Relaxed structures from a DFT study of these cases:
- tetrakis(dimethylamido)hafnium adsorbed on a full inhibitor layer of 1-octanethiol (bound by OctSH → C8H17S* + ½ H2; 6.1 per nm²) on bare W(110)
- the reaction [C8H17S]* + Hf(NMe2)4 → NMe2* + [C8H17S]Hf(NMe2)3 (Hf(NMe2)4 = tetrakis(dimethylamido)hafnium) at a full inhibitor layer of 1-octanethiol (bound by OctSH → C8H17S* + ½ H2; 6.1 per nm²) on bare W(110)
- the reaction Hf(NMe2)4 → C8H23HfN4* + H* (by C-H scission; Hf(NMe2)4 = tetrakis(dimethylamido)hafnium) at a full inhibitor layer of 1-octanethiol (bound by OctSH → C8H17S* + ½ H2; 6.1 per nm²) on bare W(110)
- the reaction Hf(NMe2)4 → Hf(NMe2)3* + NMe2* (Hf(NMe2)4 = tetrakis(dimethylamido)hafnium) at a full inhibitor layer of 1-octanethiol (bound by OctSH → C8H17S* + ½ H2; 6.1 per nm²) on bare W(110)
- tetrakis(dimethylamido)hafnium adsorbed on a full inhibitor layer of 1-octanethiol (bound by OctSH → C8H17S* + ½ H2; 6.1 per nm²), less one molecule per cell, on bare W(110)
- the reaction Hf(NMe2)4 → C8H23HfN4* + H* (by C-H scission; Hf(NMe2)4 = tetrakis(dimethylamido)hafnium) at a full inhibitor layer of 1-octanethiol (bound by OctSH → C8H17S* + ½ H2; 6.1 per nm²), less one molecule per cell, on bare W(110)
- the reaction [C8H17S]* + Hf(NMe2)4 → NMe2* + [C8H17S]Hf(NMe2)3 (Hf(NMe2)4 = tetrakis(dimethylamido)hafnium) at a full inhibitor layer of 1-octanethiol (bound by OctSH → C8H17S* + ½ H2; 6.1 per nm²), less one molecule per cell, on bare W(110)
- the reaction Hf(NMe2)4 → Hf(NMe2)3* + NMe2* (Hf(NMe2)4 = tetrakis(dimethylamido)hafnium) at a full inhibitor layer of 1-octanethiol (bound by OctSH → C8H17S* + ½ H2; 6.1 per nm²), less one molecule per cell, on bare W(110)

They can include metastable forms and reference structures, such as a clean host or a free molecule. Learned potentials proposed many of the starting structures, and made any amorphous part.

A slab (C80H177HfN4S9W84), relaxed in r2SCAN+rVV10 with the first 42 atoms held:
355
Lattice="12.9382 0 0 -5.9863 11.47 0 0 0 40" pbc="T T F"
W 3.862 0.273 6
W 11.586 0.819 6
W 6.373 1.365 6
W 1.159 1.912 6
W 8.883 2.458 6
W 3.669 3.004 6
W -1.545 3.55 6
W 6.179 4.096 6
W 0.965 4.643 6
W 8.69 5.189 6
W 3.476 5.735 6
W -1.738 6.281 6
W 5.986 6.827 6
W 0.772 7.374 6
W 8.497 7.92 6
W 3.283 8.466 6
W -1.931 9.012 6
W 5.793 9.558 6
W 0.579 10.104 6
W -4.635 10.651 6
W 3.09 11.197 6
W 0 0 8.235
W 7.724 0.546 8.235
W 2.51 1.092 8.235
W 10.235 1.639 8.235
W 5.021 2.185 8.235
W -0.193 2.731 8.235
W 7.531 3.277 8.235
W 2.317 3.823 8.235
W 10.042 4.37 8.235
W 4.828 4.916 8.235
W -0.386 5.462 8.235
W 7.338 6.008 8.235
W 2.124 6.554 8.235
W -3.09 7.101 8.235
W 4.635 7.647 8.235
W -0.579 8.193 8.235
W 7.145 8.739 8.235
W 1.931 9.285 8.235
W -3.283 9.832 8.235
W 4.441 10.378 8.235
W -0.772 10.924 8.235
W 3.86 0.27 10.475
W 11.588 0.823 10.47
W 6.376 1.36 10.484
W 1.158 1.918 10.458
W 8.879 2.467 10.476
W 3.679 3.005 10.463
W -1.541 3.552 10.462
W 6.178 4.094 10.475
W 0.968 4.647 10.47
W 8.693 5.183 10.484
W 3.476 5.742 10.458
W -1.743 6.29 10.474
W 5.996 6.829 10.464
W 0.777 7.376 10.462
W 8.495 7.917 10.474
W 3.285 8.47 10.47
W -1.927 9.008 10.484
W 5.793 9.565 10.459
W 0.575 10.114 10.475
W -4.625 10.652 10.464
W 3.094 11.199 10.463
W -0.006 0.012 12.648
W 5.012 2.199 12.643
W -0.191 2.729 12.624
W 2.312 3.835 12.645
W 7.332 6.024 12.648
W 2.127 6.553 12.625
W 4.629 7.659 12.648
W -3.292 9.844 12.644
W 4.444 10.376 12.626
W 7.742 0.546 12.669
W 2.511 1.11 12.664
W 10.254 1.629 12.653
W 7.543 3.291 12.706
W 10.059 4.369 12.67
W 4.829 4.933 12.663
W -0.367 5.453 12.651
W -3.076 7.112 12.7
W -0.561 8.193 12.668
W 7.146 8.755 12.666
W 1.949 9.276 12.653
W -0.761 10.939 12.709
S 11.31 0.316 14.5
S 0.693 4.147 14.492
S 3.008 7.965 14.498
S 5.43 3.626 14.607
S 7.738 7.451 14.617
S -2.871 11.273 14.605
S 6.415 0.388 14.691
S 8.728 4.214 14.69
S -1.896 8.033 14.685
H 0.483 2.079 15.737
H 2.803 5.898 15.748
H 9.568 2.186 15.78
H -1.007 3.051 15.819
H 3.342 3.317 15.81
H -1.057 6.004 15.771
H 1.31 6.866 15.825
H 5.644 7.16 15.82
H 5.118 9.72 15.751
H 1.273 9.831 15.779
H 3.628 10.692 15.832
H -4.953 10.971 15.818
C 0.082 3.08 15.918
C 2.399 6.899 15.928
C 4.717 10.722 15.933
C 8.826 2.944 16.042
C 4.385 3.089 16.047
C -1.798 6.763 16.035
C 0.53 10.588 16.041
H 4.507 2.004 16.1
H 7.84 2.471 16.065
H 6.796 5.836 16.105
H -2.784 6.291 16.058
C 6.685 6.922 16.054
H -3.793 9.653 16.104
H -0.455 10.113 16.064
C -3.91 10.739 16.051
C 0.528 3.652 17.248
H 2.352 1.026 17.267
H 1.623 3.698 17.275
H 6.002 3.737 17.292
C 9.129 3.67 17.343
C 4.905 3.78 17.296
H 0.181 4.688 17.334
H 4.649 4.847 17.265
C -1.494 7.488 17.335
C 2.838 7.47 17.261
H 3.932 7.515 17.295
C 7.214 7.604 17.305
H 8.311 7.554 17.296
H -0.445 7.813 17.344
H 2.491 8.506 17.346
H 6.966 8.673 17.279
C 0.831 11.315 17.342
C 5.161 11.292 17.264
H 6.256 11.335 17.294
C -3.383 11.428 17.298
H -2.286 11.38 17.289
H 7.865 0.17 17.353
H 6.224 0.769 17.375
H 10.802 0.858 17.351
H 10.176 3.997 17.351
H 8.534 4.593 17.378
H -2.087 8.412 17.371
H 0.377 1.808 18.36
H -1.076 2.784 18.4
C 0.019 2.842 18.438
H 2.679 5.626 18.374
H 1.227 6.604 18.408
H 5.003 9.447 18.377
H 3.553 10.429 18.419
C 2.322 6.661 18.451
C 4.649 10.483 18.456
H 9.387 1.915 18.584
H 4.683 2.093 18.607
H 7.764 2.566 18.587
C 8.823 2.856 18.595
H 3.305 3.168 18.617
C 4.401 3.153 18.589
H -1.236 5.734 18.579
H 6.991 5.915 18.616
H -2.859 6.384 18.579
C -1.8 6.674 18.587
H 5.619 6.998 18.636
C 6.715 6.978 18.601
H 1.082 9.56 18.586
H -3.607 9.744 18.613
H -0.539 10.215 18.583
C 0.52 10.502 18.594
H -4.979 10.826 18.627
C -3.883 10.806 18.595
C 2.661 0.029 19.831
H 3.758 0.043 19.776
H 2.35 1.082 19.831
C 0.447 3.429 19.777
H 1.542 3.491 19.815
C 4.951 3.847 19.829
H 6.049 3.864 19.777
H 0.093 4.465 19.848
H 4.639 4.9 19.829
C 2.747 7.248 19.791
H 3.842 7.305 19.832
C 7.278 7.668 19.837
H 8.375 7.683 19.774
H 6.968 8.721 19.84
C 5.08 11.068 19.795
H 6.176 11.126 19.83
H 7.883 0.063 19.889
H 10.718 0.636 19.864
H 6.278 0.757 19.859
C 9.136 3.621 19.874
H 10.2 3.891 19.886
H 8.592 4.576 19.865
C -1.489 7.444 19.863
H -0.426 7.717 19.874
H 2.4 8.287 19.856
H -2.036 8.397 19.85
C 0.831 11.269 19.873
H 0.324 1.612 20.927
H -1.146 2.561 20.938
C -0.052 2.642 20.98
H 2.611 5.439 20.956
H 1.148 6.401 20.965
C 2.243 6.472 21.002
H 4.952 9.255 20.956
H 3.488 10.215 20.973
C 4.583 10.288 21.007
H 9.295 1.882 21.132
H 4.865 2.143 21.135
H 7.714 2.628 21.149
C 8.789 2.856 21.143
C 4.521 3.185 21.129
H -1.318 5.718 21.138
H 7.207 5.965 21.148
H -2.906 6.449 21.143
C -1.834 6.687 21.137
C 6.862 7.007 21.143
H 0.975 9.531 21.134
H -3.408 9.797 21.141
H -0.602 10.285 21.142
C 0.473 10.508 21.141
C -3.756 10.837 21.132
H 3.425 3.132 21.167
H 5.766 6.952 21.195
H -4.852 10.777 21.163
C 0.355 3.262 22.309
H 1.447 3.367 22.347
H 6.128 3.983 22.318
C 2.667 7.105 22.319
H 3.761 7.202 22.339
H 8.481 7.824 22.302
C 5.007 10.916 22.328
H 6.1 11.016 22.349
C 2.727 0.08 22.382
H 3.822 0.157 22.353
H 10.607 0.472 22.381
H 6.353 0.772 22.414
H 2.357 1.113 22.386
C 9.16 3.599 22.42
H 10.239 3.803 22.424
C 5.035 3.895 22.373
H -0.038 4.286 22.369
H 8.675 4.584 22.423
H 4.656 4.925 22.392
C -1.473 7.45 22.404
H -0.396 7.665 22.406
C 7.39 7.723 22.379
H 2.284 8.133 22.368
H -1.967 8.431 22.389
H 7.001 8.748 22.402
C 0.841 11.251 22.418
H 1.922 11.444 22.431
H 0.31 1.459 23.477
H -1.203 2.332 23.463
C -0.116 2.467 23.518
H 2.614 5.321 23.518
H 4.958 9.123 23.514
H 3.46 10.021 23.525
H 5.047 2.16 23.635
H 7.457 5.997 23.649
H 1.125 6.238 23.553
C 2.217 6.342 23.559
C 4.549 10.139 23.556
H 9.237 1.846 23.661
H 7.695 2.662 23.68
C 8.776 2.841 23.684
H 3.567 3.083 23.725
C 4.659 3.185 23.667
H -1.358 5.737 23.697
H -2.925 6.507 23.674
C -1.849 6.718 23.684
C 7.048 7.013 23.682
H 0.888 9.503 23.666
H -3.289 9.826 23.658
H -0.645 10.337 23.67
C 0.439 10.503 23.682
H -4.777 10.734 23.665
C -3.686 10.847 23.664
H 5.96 6.887 23.758
C 0.248 3.134 24.835
H 6.259 4.07 24.826
C 2.671 7.019 24.844
H 3.755 7.162 24.84
H 8.644 7.937 24.821
C 2.744 0.096 24.93
H 1.328 3.294 24.913
C 5.183 3.896 24.906
H -0.226 4.115 24.921
C -1.482 7.491 24.944
C 7.574 7.741 24.912
H 2.219 8.012 24.948
H -1.946 8.482 24.949
C 4.957 10.804 24.864
H 6.042 10.923 24.926
H 3.832 0.196 24.968
H 10.503 0.332 24.956
H 6.395 0.757 25.005
H 2.322 1.103 24.977
C 9.179 3.56 24.965
H 10.264 3.692 25.019
H 8.728 4.555 25.021
H 4.703 4.869 25.044
H -0.401 7.642 25.01
H 7.075 8.705 25.042
C 0.839 11.222 24.963
H 1.925 11.33 25.031
H -0.064 2.535 25.694
H 2.418 6.44 25.737
H 4.637 10.217 25.728
H 5.011 3.313 25.812
H -1.803 6.969 25.847
H 7.419 7.162 25.823
H 0.501 10.679 25.849
H -3.56 11.03 25.827
H 8.865 3.004 25.852
H 0.271 5.78 26.538
H 5.221 7.232 26.554
H 2.881 3.409 26.932
H 6.447 5.129 27.036
H 3.759 1.956 27.426
H 0.565 4.309 27.477
H 1.184 7.983 27.459
H 1.998 2.042 27.625
C 0.38 5.382 27.558
C 4.95 7.255 27.619
C 2.928 2.625 27.701
H 3.998 7.789 27.696
C 6.103 5.21 28.077
H -0.592 5.517 28.06
H 5.717 7.856 28.134
N 4.847 5.923 28.176
N 1.447 6.038 28.276
C 1.199 7.457 28.428
H 6.003 4.196 28.473
H 6.901 5.717 28.643
H 0.231 7.647 28.918
N 3.106 3.202 29.018
H 1.972 7.925 29.048
Hf 3.148 5.23 29.068
H 4.074 1.536 29.885
C 3.209 2.196 30.049
H 2.316 1.554 30.081
H 3.323 2.667 31.026
N 3.271 5.812 31.01
H 5.333 6.174 31.093
H 1.194 5.59 31.263
C 4.45 6.24 31.731
C 2.078 5.9 31.829
H 4.359 7.282 32.076
H 1.902 6.927 32.185
H 4.627 5.621 32.623
H 2.148 5.256 32.718

A slab (C80H177HfN4S9W84), relaxed in r2SCAN+rVV10 with the first 42 atoms held:
355
Lattice="12.9382 0 0 -5.9863 11.47 0 0 0 40" pbc="T T F"
W 3.862 0.273 6
W 11.586 0.819 6
W 6.373 1.365 6
W 1.159 1.912 6
W 8.883 2.458 6
W 3.669 3.004 6
W -1.545 3.55 6
W 6.179 4.096 6
W 0.965 4.643 6
W 8.69 5.189 6
W 3.476 5.735 6
W -1.738 6.281 6
W 5.986 6.827 6
W 0.772 7.374 6
W 8.497 7.92 6
W 3.283 8.466 6
W -1.931 9.012 6
W 5.793 9.558 6
W 0.579 10.104 6
W -4.635 10.651 6
W 3.09 11.197 6
W 0 0 8.235
W 7.724 0.546 8.235
W 2.51 1.092 8.235
W 10.235 1.639 8.235
W 5.021 2.185 8.235
W -0.193 2.731 8.235
W 7.531 3.277 8.235
W 2.317 3.823 8.235
W 10.042 4.37 8.235
W 4.828 4.916 8.235
W -0.386 5.462 8.235
W 7.338 6.008 8.235
W 2.124 6.554 8.235
W -3.09 7.101 8.235
W 4.635 7.647 8.235
W -0.579 8.193 8.235
W 7.145 8.739 8.235
W 1.931 9.285 8.235
W -3.283 9.832 8.235
W 4.441 10.378 8.235
W -0.772 10.924 8.235
W 3.858 0.271 10.476
W 11.589 0.823 10.472
W 6.373 1.361 10.477
W 1.158 1.919 10.463
W 8.877 2.467 10.466
W 3.68 3.004 10.464
W -1.539 3.553 10.464
W 6.176 4.095 10.477
W 0.968 4.646 10.472
W 8.69 5.184 10.477
W 3.475 5.742 10.463
W -1.744 6.29 10.465
W 5.997 6.827 10.465
W 0.779 7.376 10.464
W 8.492 7.918 10.477
W 3.285 8.469 10.473
W -1.931 9.007 10.477
W 5.793 9.565 10.464
W 0.574 10.113 10.466
W -4.624 10.65 10.465
W 3.096 11.199 10.464
W -0.005 0.012 12.642
W 10.248 1.638 12.642
W -0.189 2.736 12.641
W 2.313 3.835 12.64
W -0.373 5.462 12.64
W 2.128 6.559 12.643
W 4.629 7.658 12.643
W 1.944 9.284 12.643
W 4.445 10.382 12.642
W 7.736 0.55 12.668
W 2.51 1.104 12.669
W 5.02 2.197 12.668
W 7.542 3.282 12.673
W 10.052 4.372 12.67
W 4.828 4.928 12.669
W 7.337 6.021 12.67
W -3.079 7.105 12.672
W -0.569 8.196 12.669
W 7.144 8.751 12.67
W -3.284 9.844 12.668
W -0.762 10.928 12.671
S 11.321 0.38 14.477
S 0.703 4.207 14.473
S 3.018 8.025 14.48
S 6.355 0.387 14.665
S 5.339 3.627 14.66
S 8.672 4.208 14.671
S 7.653 7.45 14.663
S -1.95 8.031 14.669
S -2.965 11.273 14.66
H 9.372 2.116 15.72
H 3.173 3.28 15.733
H -1.251 5.936 15.712
H 5.488 7.103 15.738
H 1.075 9.764 15.707
H -5.132 10.927 15.731
H 0.582 2.3 15.945
H 5.212 9.942 15.95
H 4.323 1.962 16.033
H 7.664 2.503 15.999
C 8.678 2.911 16.002
C 4.204 3.049 16.013
H -0.936 3.233 15.95
C 0.154 3.304 16.021
H 6.638 5.784 16.034
H 2.899 6.117 15.954
H -2.958 6.325 15.995
C -1.943 6.731 15.997
C 6.519 6.871 16.017
H 1.38 7.049 15.961
C 2.47 7.121 16.032
H -3.983 9.607 16.029
H -0.635 10.143 15.985
C 0.378 10.555 15.99
C -4.102 10.694 16.011
H 3.693 10.875 15.953
C 4.783 10.946 16.026
H 1.703 4.148 17.247
C 11.226 0.215 17.27
H 12.318 0.316 17.257
H 10.828 1.236 17.258
C 9.005 3.574 17.329
C 4.647 3.681 17.321
H 5.745 3.702 17.349
C 0.612 4.044 17.263
H 0.212 5.064 17.252
C -1.613 7.391 17.324
C 6.964 7.501 17.326
C 2.927 7.857 17.278
H 4.018 7.962 17.263
H 2.527 8.878 17.269
C 0.699 11.217 17.318
C -3.657 11.324 17.32
H -2.56 11.347 17.346
H 6.183 0.722 17.357
H 2.013 0.904 17.357
H 10.079 3.79 17.385
H 8.506 4.551 17.368
H 4.334 4.732 17.354
H 8.061 7.523 17.352
H -0.539 7.607 17.379
H -2.111 8.369 17.366
H 6.649 8.552 17.362
H 1.772 11.438 17.377
H 9.018 1.765 18.523
H 4.518 1.91 18.533
H 7.484 2.601 18.5
C 8.568 2.764 18.547
H 3.056 2.867 18.547
C 0.183 3.339 18.545
H -1.6 5.579 18.513
H 6.838 5.728 18.536
H -3.133 6.419 18.497
C -2.048 6.579 18.54
H 0.719 9.407 18.51
H -3.78 9.549 18.527
H -0.822 10.232 18.477
C 0.261 10.403 18.53
H -5.244 10.504 18.548
H 0.584 2.317 18.551
C 4.15 2.944 18.56
H -0.909 3.227 18.553
H 2.902 6.131 18.57
H 5.376 6.684 18.555
C 6.47 6.761 18.565
H 1.407 7.038 18.571
C 2.499 7.152 18.563
H 5.206 9.959 18.563
C -4.15 10.582 18.558
H 3.716 10.874 18.563
C 4.808 10.983 18.554
C 11.242 0.241 19.815
H 12.334 0.352 19.807
H 6.159 0.64 19.832
H 10.842 1.263 19.81
H 5.696 3.721 19.838
C 0.625 4.064 19.81
H 1.716 4.179 19.807
H 0.221 5.084 19.81
C -1.685 7.269 19.848
H 8.019 7.536 19.84
C 2.942 7.883 19.825
H 4.033 8.001 19.817
H -2.109 8.282 19.85
H 2.537 8.903 19.817
C 0.605 11.1 19.838
C -3.693 11.251 19.847
H -2.6 11.364 19.827
H 1.896 0.804 19.885
C 8.925 3.458 19.855
C 4.602 3.614 19.851
H 10.013 3.602 19.902
H 8.497 4.469 19.855
H 4.209 4.639 19.885
H -0.596 7.41 19.892
C 6.926 7.43 19.856
H 6.535 8.456 19.89
H 1.692 11.249 19.895
H -0.954 10.225 21.04
H 8.874 1.695 21.091
H 4.601 1.855 21.091
H 0.594 2.321 21.068
H 7.371 2.588 21.068
H 3.092 2.736 21.11
C 8.462 2.712 21.099
C 4.181 2.87 21.11
H -0.901 3.225 21.072
C 0.191 3.343 21.077
H -1.745 5.504 21.082
H 6.921 5.671 21.098
H 2.928 6.163 21.123
H -3.238 6.415 21.073
C -2.146 6.526 21.094
H 5.417 6.562 21.125
C 6.508 6.688 21.118
H 1.427 7.058 21.114
C 2.518 7.182 21.109
H 0.555 9.343 21.083
H -3.675 9.492 21.089
H 5.226 9.98 21.093
H -5.19 10.364 21.116
C 0.135 10.357 21.079
C -4.101 10.504 21.109
H 3.737 10.894 21.105
C 4.83 11.004 21.095
H 12.357 0.368 22.344
H 2.547 8.943 22.344
C 11.266 0.245 22.363
H 6.073 0.608 22.37
H 1.891 0.756 22.398
H 10.856 1.263 22.379
C 8.859 3.408 22.394
H 9.949 3.545 22.413
C 4.604 3.57 22.395
H 5.694 3.702 22.399
C 0.614 4.037 22.363
H 1.706 4.153 22.379
H 8.437 4.421 22.409
H 4.186 4.585 22.412
H 0.209 5.056 22.384
C -1.728 7.219 22.383
H -0.636 7.336 22.395
C 6.945 7.389 22.398
H 8.036 7.508 22.396
C 2.947 7.921 22.369
H 4.039 8.035 22.374
H -2.131 8.24 22.395
H 6.539 8.41 22.409
C 0.517 11.068 22.368
C -3.673 11.212 22.387
H 1.606 11.216 22.39
H -2.584 11.351 22.382
H 8.859 1.65 23.627
H 4.59 1.813 23.631
H 0.565 2.263 23.573
H 7.338 2.508 23.62
H 3.088 2.699 23.641
C 8.424 2.657 23.645
H -0.927 3.169 23.583
C 0.164 3.283 23.608
H -1.764 5.469 23.631
H 6.905 5.637 23.642
H -3.259 6.372 23.633
C -2.168 6.488 23.645
H 1.413 7.122 23.645
H 0.538 9.328 23.622
H -3.667 9.468 23.645
H 5.28 9.962 23.601
H -0.991 10.171 23.618
H -5.178 10.342 23.646
C 0.094 10.329 23.629
C 4.877 10.981 23.635
C 4.176 2.828 23.654
H 2.911 6.226 23.698
H 5.421 6.557 23.663
C 6.512 6.661 23.664
C 2.503 7.244 23.66
C -4.09 10.48 23.655
H 3.787 10.863 23.657
C 11.335 0.206 24.905
H 12.417 0.354 24.892
C 8.819 3.362 24.936
C 4.598 3.527 24.939
C 0.584 3.96 24.902
C -1.738 7.201 24.919
C 6.962 7.357 24.942
C 2.918 8.019 24.905
H 2.54 9.045 24.867
C 0.502 11.064 24.897
C -3.672 11.201 24.929
H 1.567 11.314 24.867
H 5.943 0.536 25.007
H 1.91 0.748 24.958
H 10.871 1.19 25.013
H 9.902 3.506 24.991
H 5.686 3.62 24.999
H 1.672 4.046 24.962
H 8.357 4.351 25.004
H 4.183 4.538 24.992
H 0.174 4.971 24.966
H -0.649 7.298 24.974
H 8.053 7.421 24.995
H 4.007 8.078 24.986
H -2.151 8.212 24.959
H 6.574 8.379 24.992
H -2.584 11.284 24.998
H 8.513 2.79 25.816
H 4.26 2.981 25.823
H 0.244 3.406 25.78
H -2.069 6.67 25.815
H 6.615 6.825 25.831
H 2.533 7.567 25.821
H 0.332 10.464 25.794
H -4.023 10.678 25.821
H 5.103 11.093 25.796
H 2.81 11.265 26.682
H 1.844 5.656 26.787
H -2.588 9.032 27.082
H -1.405 10.324 27.318
H 0.233 6.019 27.421
H 3.447 9.762 27.36
C 2.959 10.705 27.616
H 6.714 0.767 27.684
C 1.28 5.888 27.702
H 3.823 6.827 27.82
C -1.983 9.554 27.836
H 3.652 11.293 28.237
N 1.709 10.46 28.294
H 1.354 5.001 28.353
N 1.784 7.073 28.351
H -2.424 6.977 28.482
N -1.113 8.64 28.538
H -2.686 10.06 28.518
C 6.986 0.217 28.598
C 3.184 6.949 28.708
Hf 0.867 8.759 29.008
H 6.053 0.007 29.138
H 7.583 0.894 29.228
C -1.864 7.592 29.203
H 3.531 7.841 29.244
H 3.363 6.086 29.367
H -1.196 6.918 29.751
H -2.588 7.997 29.926
N 1.104 8.72 31.041
H 0.943 6.628 31.157
H 1.363 10.788 31.302
C 1.041 7.498 31.813
C 1.308 9.871 31.892
H 1.951 7.352 32.416
H 0.188 7.49 32.51
H 2.245 9.792 32.465
H 0.493 9.992 32.624
